[BEEF-vdW on rev-vdW-DF2 geometries] bare (100)-oriented copper surface, ordered monolayer of the thiol C8H18S (R-SH → RS* + ½ H2, R = octyl), 5.26 molecules per square nanometre, with 2 in the computational cell (remark: this kind of calculation missed its lab check; without the metal adatoms that real thiolates bind; such changes were mostly too negative): change in work function on coating = -1.59 eV
[optB88-vdW on rev-vdW-DF2 geometries] bare (110)-oriented molybdenum surface, ordered monolayer of the amine C6H7N (R-NH2 → RNH2*, R = phenyl), 3.58 molecules per square nanometre, with 1 in the computational cell (remark: this kind of calculation missed its lab check; such changes were mostly too negative; noisy by about 0.05 eV): change in work function on coating = -1.70 eV
[rev-vdW-DF2] unmodified TiN (100) surface, ordered monolayer of the carboxylic acid C9H18O2 (R-COOH → RCOO* + ½ H2, R = octyl), 4.48 molecules per square nanometre, with 2 in the computational cell (remark: this kind of calculation missed its lab check; such changes were mostly too negative): change in work function on coating = 0.10 eV
[rev-vdW-DF2] unmodified HfO2(001) in the monoclinic phase, ordered monolayer of the thiol C18H38S (R-SH → RS* + H*, R = octadecyl, H* on a surface anion), 2.53 molecules per square nanometre, with 2 in the computational cell (remark: this kind of calculation missed its lab check; such changes were mostly too negative; includes a rearrangement of the surface): change in work function on coating (the step in the vacuum level, with no band bending) = -0.63 eV
[BEEF-vdW on rev-vdW-DF2 geometries] bare α-Al2O3(0001), ordered monolayer of the phosphonic acid C12H27O3P (R-PO(OH)2 → RPO3H* + H*, R = dodecyl, H* on a surface anion), 5.11 molecules per nm², 1 per cell (remark: this kind of calculation missed its lab check; such changes were mostly too negative; protons moved, so the layer isn't quite the equation's product; includes a rearrangement of the surface): change in work function on coating (the step in the vacuum level, with no band bending) = -0.06 eV
[r²SCAN+rVV10 on rev-vdW-DF2 geometries] bare Co(0001), ordered monolayer of the alkyne C6H10 (R-C≡CH → RCC* + ½ H2, R = butyl), 5.44 molecules per nm², 2 per cell (remark: this kind of calculation missed its lab check; such changes were mostly too negative): change in work function on coating = -1.45 eV
[optB88-vdW on rev-vdW-DF2 geometries] unmodified Cu2O (111) surface, ordered monolayer of the carboxylic acid C12H24O3 (R-COOH → RCOO* + H*, R = 11-hydroxyundecyl, H* on a surface anion), 3.23 molecules per square nanometre, with 1 in the computational cell (remark: this kind of calculation missed its lab check; such changes were mostly too negative; a non-stoichiometric surface may be more stable; protons moved, so the layer isn't quite the equation's product; includes a rearrangement of the surface): change in work function on coating (the step in the vacuum level, with no band bending) = -1.13 eV
[rev-vdW-DF2] bare W(110), ordered monolayer of the carboxylic acid C12H24O3 (R-COOH → RCOO* + ½ H2, R = 11-hydroxyundecyl), 4.72 molecules per nm², 1 per cell (remark: this kind of calculation missed its lab check; such changes were mostly too negative): change in work function on coating = -1.80 eV
[BEEF-vdW on rev-vdW-DF2 geometries] α-cristobalite SiO2(101) with 4.9 single silanols per nm², ordered monolayer of the silanetriol C11H24O3Si (O-H* + R-Si(OH)3 → O-Si(OH)2R* + H2O, R = undec-10-enyl), 2.45 molecules per nm², 1 per cell (remark: this kind of calculation missed its lab check; such changes were mostly too negative; the silanes aren't cross-linked): change in work function on coating (the step in the vacuum level, with no band bending) = 0.14 eV
[BEEF-vdW on rev-vdW-DF2 geometries] bare Ru(0001), ordered monolayer of the alkyne C8H6 (R-C≡CH → RCC* + ½ H2, R = phenyl), 3.17 molecules per nm², 1 per cell (remark: this kind of calculation missed its lab check; such changes were mostly too negative): change in work function on coating = -0.99 eV
[optB88-vdW on rev-vdW-DF2 geometries] clean anatase TiO2(101) surface, ordered monolayer of the carboxylic acid C7H6O2 (R-COOH → RCOO* + H*, R = phenyl, H* on a surface anion), 3.45 molecules per square nanometre, with 2 in the computational cell (remark: this kind of calculation missed its lab check; such changes were mostly too negative): change in work function on coating (the step in the vacuum level, with no band bending) = -1.54 eV
[rev-vdW-DF2] β-Si3N4(0001) with 6.0 OH and 6.0 NH per nm², ordered monolayer of the aminosilane C14H16F17NSi (O-H* + R-SiMe2(NMe2) → O-SiMe2R* + HNMe2, R = 1H,1H,2H,2H-perfluorodecyl), 2 molecules per nm², 1 per cell (remark: this kind of calculation missed its lab check; such changes were mostly too negative): change in work function on coating (the step in the vacuum level, with no band bending) = -0.13 eV
[rev-vdW-DF2] unmodified WO3(001) in the monoclinic phase, ordered monolayer of the phosphonic acid C10H6F17O3P (R-PO(OH)2 → RPO3H* + H*, R = 1H,1H,2H,2H-perfluorodecyl, H* on a surface anion), 3.69 molecules per square nanometre, with 2 in the computational cell (remark: this kind of calculation missed its lab check; such changes were mostly too negative; protons moved, so the layer isn't quite the equation's product): change in work function on coating (the step in the vacuum level, with no band bending) = -0.15 eV